crystal & space group & case & functional & remark & result \\
\hline
monoclinic SnSi$_4$C$_2$Ge$_3$ & Cm, no. 8 & -2% uniaxial strain along [001] & PET-OMat-S (machine-learned potential) & - & volume 17.2 Å³ per atom \\
GaInSSe & - & sheet, +1% biaxial strain in its plane & r2SCAN meta-GGA & - & mean distance to the nearest neighbour 2.460 Å; height between the outermost atoms 5.129 Å; shortest distance from S to its first shell of neighbours 2.364 Å; longest distance from S to its first shell of neighbours 2.570 Å \\
PdNi3Ge4 & Pm & - & SevenNet-0 (machine-learned potential) & - & energy of formation -0.34 eV per atom \\
rhombohedral AlGaS$_3$ & R$\bar{3}$, no. 148 & - & GGA-PBE & - & mean electron mass 0.13 electron masses \\
BaSe3 & P-421m & +0.75% biaxial strain in the (001) plane & r2SCAN meta-GGA & without LO-TO splitting & top optical phonon 251 cm⁻¹ \\
tetragonal TiZrHf$_2$O$_8$ & I$\bar{4}$, no. 82 & - & GGA-PBEsol & - & hole mass (harmonic mean over directions) 1.583 m_e \\
orthorhombic Sn$_2$ZrPb$_3$O$_9$ & Pmm2, no. 25 & - & vdW-DF-cx & - & volume 14.3 Å³ per atom \\
InSc2AlN4 & P-4m2 & - & GGA-PBE & - & volume 13.9 Å³ per atom \\
Ge$_2$SbScSe$_5$ & - & sheet, -2% biaxial strain in its plane & r2SCAN meta-GGA & doubtful & ionization potential 4.51 eV \\
W$_3$S$_4$Se$_2$ & - & sheet & HSE06 hybrid DFT & doubtful & ionization potential 5.65 eV \\
Ga2PAs & F-43m & - & DFT-LDA & - & energy of formation -0.36 eV per atom \\
orthorhombic Zn$_4$CuMn$_3$ & Cmmm, no. 65 & - & DFT-LDA & - & density of states within about 0.2 eV of the Fermi level 0.726 states/eV per atom; spin polarisation near the Fermi level -41.21 %; largest spin moment on one atom 2.635 μB \\